Within DFT (r2SCAN), orthorhombic YbIrGaGe (space group Pnma, no. 62) is found to have an enthalpy of formation of -0.74 eV/atom.